First-principles data

low-density a-InGaZnO₄ (ρ = 5.53 g/cm³), O atom (bonded to 2 In and 2 Zn at 2.02 to 2.19 Å), quenched sample no. 7, free of defects by r2SCAN with semicore states (remark: such values missed their lab check; a learned potential made the glass) → ¹⁷O C_Q 1.44 MHz